Si<sub>3</sub>Ge:B (P-4m2, [B] = 1.9×10²⁰ cm⁻³, 0.521% of Si sites), ordered-alloy host, neutral dopant superlattice, 4 Si nearest neighbors, lattice fixed at the undoped r2SCAN value, -42m site, without SOC by LAK on r²SCAN geometries (remark: the same calculation in HSE06 missed its lab check; another form is close in energy, and other methods may prefer it) => optical effective mass of holes m*<sub>opt</sub> 0.329 m_0, intraband plasma frequency 0.889 eV
GaP (F-43m) with C on 3.12% of the P sites (7.7×10²⁰ cm⁻³), periodic array of neutral dopants, at the undoped r2SCAN lattice, no spin-orbit coupling by r2SCAN meta-GGA (remark: the same calculation in HSE06 missed its lab check) => optical effective mass of holes m*<sub>opt</sub> 0.467 m_0, intraband plasma frequency 1.51 eV
Si3Ge (P-4m2) with Ga on 0.521% of the Si sites (1.9×10²⁰ cm⁻³), ordered alloy, periodic array of neutral dopants, site beside 2 Si and 2 Ge, at the undoped r2SCAN lattice, site symmetry mm2, no spin-orbit coupling by TASK on r²SCAN geometries (remark: the same calculation in HSE06 missed its lab check; another form is close in energy, and other methods may prefer it) => optical effective mass of holes m*<sub>opt</sub> 0.292 m_0, intraband plasma frequency 0.944 eV